[r²SCAN] FeZr6Sb2 (P-62m): exothermicity of the H2 uptake reaction = 1.80 eV per molecule, relative mass taken up as H2 in the first step = 0.36 %
[r²SCAN] AuPd5Eu2H (Pmmm), species: H2: exothermicity of the H2 uptake reaction = 0.49 eV per molecule, relative mass taken up as H2 in the first step = 0.07 %